Computed values

[r2SCAN on HSE06 geometries] wurtzite zinc oxide in P63mc, point defect Te_{O}, defect charge +1, electron spin 1/2, point symmetry ~C1: total oxygen spin population = 0.39 electrons, total tellurium spin population = 0.46 electrons, total zinc spin population = 0.15 electrons
[r2SCAN+rVV10] amorphous SiOₓ with x = 1.5 (modelled as Si44O66), reaction Si-O + H2 → Si-H + H-O of one molecule with one Si-O bond, at one 1.63 Å bond picked as typical, with the attacked Si bonded to 3 O and 1 Si, and the leaving O to 2 Si at an angle of 146° to the bond, at the transition state (remark: the glass is a bond-switching model): imag. freq. (rest of host fixed) = 652 cm⁻¹, r(Si_attacked–O_leaving) = 1.86 angstrom, separation between the Si under attack and the incoming molecule's attacking H = 1.66 angstrom, distance between the attacking H of the molecule and the transferred H = 1.26 angstrom, O···H distance (leaving atom to transferred atom) = 1.06 angstrom
[r2SCAN+rVV10 on rev-vdW-DF2 geometries] clean β-Ga2O3 (010) surface, ordered monolayer of the amine C12H27N (R-NH2 → RNH2*, R = dodecyl), molecular coverage 1.46 nm⁻², 1 per periodic cell (remark: not checked against measurements; the uncoated surface has a lower, rebuilt form): average reaction energy per adsorbate (uncoated surface and gas as reference, negative = favourable) = -3.10 eV
[LAK on r2SCAN geometries] a-In-Ga-O (cation ratio In:Ga = 2:1), O atom (bonded to 2 In and 1 Ga; 2.48 Å from the defect) at an O vacancy holding two H (charge +2; as one H on metal and a hydroxyl; the missing O was bonded to 4 In; nearest metals In at 2.1 Å, In at 2.2 Å, In at 2.5 Å, In at 2.6 Å and Ga at 3.6 Å) (remark: such values missed their lab check; a learned potential made the glass): nuclear quadrupole coupling constant C_Q of ¹⁷O = 4.32 MHz
[r²SCAN] a-Ga-Zn-O (cation ratio Ga:Zn = 1:2), 84 O atoms, sample 3, generated by quenching, no defect introduced (remark: not checked against measurements; a learned potential made the glass): initial-state contribution to the oxygen 1s binding-energy shift, averaged over the 14 sites bonded to 2 gallium and 1 zinc atoms and referenced to the average of all oxygen sites = 0.11 eV, initial-state contribution to the oxygen 1s binding-energy shift, averaged over the 6 sites bonded to 2 gallium and 2 zinc atoms and referenced to the average of all oxygen sites = 0.35 eV, mean initial-state ΔEB(O 1s) for the 3 sites with O–Ga coordination number 3 (zero at the mean of all O sites) = 0.55 eV, initial-state contribution to the oxygen 1s binding-energy shift, averaged over the 17 sites bonded to 1 gallium and 2 zinc atoms and referenced to the average of all oxygen sites = -0.38 eV, initial-state contribution to the oxygen 1s binding-energy shift, averaged over the 31 sites bonded to 1 gallium and 3 zinc atoms and referenced to the average of all oxygen sites = 0.14 eV, mean initial-state ΔEB(O 1s) for the 3 sites with O–Zn coordination number 3 (zero at the mean of all O sites) = -0.72 eV
[HSE06 on r2SCAN geometries] a-InGaZnO (In:Ga:Zn = 3:1:1), In atom (bonded to 6 O; to 5 O without the defect; 2.68 Å from the defect) at interstitial H (charge -1; as a hydroxyl; nearest metals Zn at 2.4 Å, In at 2.6 Å, Ga at 2.6 Å, In at 2.7 Å and In at 2.9 Å) (remark: such values missed their lab check, which had only other elements; a learned potential made the glass; metals trap two of the electrons, and in HSE06 such forms are almost never as stable as charge +1; includes a lasting rearrangement of the glass; the sign means little, as η is near 1): QCC C_Q for In-115 = -139 MHz
[HSE06] wurtzite CdSe in P63mc, Ir on Cd's site, with the pure elements as reservoirs (remark: a hybrid suits this metal reservoir poorly; not checked against measurements): defect formation enthalpy with the Fermi energy at midgap = 3.15 eV, q minimizing the formation energy E_f(q) at EF = Eg/2 above the VBM = 0.00 e, defect formation energy at the valence band maximum (q = +2) = 2.29 eV, defect formation energy at the valence band maximum (q = +1) = 2.48 eV, defect formation energy at the valence band maximum (q = 0) = 3.15 eV
[r²SCAN] a-InGaZnO (In:Ga:Zn = 4:1:1), O atom (bonded to 2 In and 1 Ga; 2.60 Å from the defect) at an O vacancy holding two H (charge +2; as one H on metal and a hydroxyl; the missing O was bonded to 3 In and 1 Zn; nearest metals In at 2.1 Å, In at 2.3 Å, Zn at 2.3 Å, In at 2.6 Å and Ga at 3.3 Å) (remark: such values missed their lab check; a learned potential made the glass): nuclear quadrupole coupling constant C_Q of ¹⁷O = 3.41 MHz, asymmetry parameter of the nuclear quadrupole interaction = 0.48
[r2SCAN+rVV10] Pca2₁ HfO2 with Y on 6.25% and Ta on 6.25% of the cation sites, (001) film, -2% biaxial strain, Hf28Y2Ta2O64 SQS cell, homogeneous polarization switching via the tetragonal phase (remark: this method missed its lab check; real films switch at far lower fields): intrinsic coercive field from max. dE/dP along the path, forward switching = 16.6 MV/cm, intrinsic switching field from the maximum slope of the energy path, backward = 18.8 MV/cm
[PBEsol on HSE06 geometries] sinoite (disilicon dinitride oxide), F_{O}–Al_{Si} complex, charge -1, spin 1/2, about C1 symmetry, nucleus: Si with 3 N at 1.75 to 1.78 Å and 1 F at 1.93 Å, with the most spin (remark: this charge is never the stable one): spin density integrated over the atom's Voronoi cell = 0.409 electrons
[PBEsol] titanium dioxide in P42/mnm, rutile-type lattice, shear plane (001), shear direction [010], with relaxation of all other stresses: true (Cauchy) shear stress when sheared by 1.4% = 1.67 GPa
[HISS] m-hafnium oxide, point defect W_{i}, M_tot = 0 μ_B at q = 0, M_tot = 1 μ_B at q = -1 (remark: the spin is unsure; a lower electronic state was found; such values missed their lab check): E_rel (q = 0, from the q = -1 geometry) = 1.11 eV, Huang–Rhys S of the final charge state 0 after a vertical transition at the geometry of charge state -1 = 37, ħΩ (charge 0, 0/-1 configuration coordinate) = 24 meV, ħΩ (charge -1, 0/-1 configuration coordinate) = 23 meV
[rev-vdW-DF2] Al(C2H5)2Cl adsorbed on Al-terminated Ni2Al3(10-11): adsorption-induced change in zero-point energy = -0.02 eV, total net Bader charge summed over the adsorbate atoms = -0.41 e, ΔΦ_ads at an area of 1.21 nm² per adsorbate = 0.28 eV, highest harmonic vibrational frequency of the adsorbate = 2974 cm⁻¹
[r²SCAN] a-InGaZnO4 (low density, 5.53 g/cc), Ga atom (bonded to 4 O; 3.13 Å from the defect) at an O vacancy holding two H (charge 0; as two H on metals; the missing O was bonded to 3 In and 1 Ga; nearest metals Ga at 1.9 Å, In at 2.3 Å, In at 2.4 Å, In at 2.8 Å and Zn at 3.3 Å) (remark: not checked against measurements; a learned potential made the glass; includes a lasting rearrangement of the glass; with the core hole its sign may differ): initial-state chemical shift of the Ga 1s binding energy from its mean in the defect-free film = 0.01 eV, initial-state Ga 1s core-level binding energy shift relative to the same atom in the defect-free structure = -0.06 eV
[LAK + Landauer transport] [1-10]-axis Σ11 (332) symmetric tilt CSL boundary with boron solute atoms in body-centred cubic tungsten, interstitial site, solute coverage 1.06 atoms/nm² (remark: the same calculation in r2SCAN missed its lab check on pure metals' clean boundaries; the functionals differ widely on the added resistance; may not be converged): excess specific resistance relative to the clean boundary = -0.18 fΩ m², Sharvin-corrected specific resistance = 2.05 fΩ m², mean electron reflection probability = 60.0 %, Landauer conductance divided by cross-sectional area = 0.2933 ×10¹⁵ S/m²
[RPBE//rev-vdW-DF2] adsorbed bromine atoms on the Al-terminated D0₂₃-ZrAl3(110) surface, A = 1.47 nm² (remark: not checked against measurements): mean energy of formation per adsorbate from Br2(g) at 0.7 per nm² = -2.10 eV, mean energy of formation per adsorbate from Br2(g) at 2.7 per nm² = -2.00 eV, mean energy of formation per adsorbate from Br2(g) at 4.1 per nm² = -1.89 eV, mean energy of formation per adsorbate from Br2(g) at 5.4 per nm² = -1.74 eV, mean energy of formation per adsorbate from Br2(g) at 6.8 per nm² = -1.63 eV, mean energy of formation per adsorbate from Br2(g) at 8.2 per nm² = -1.45 eV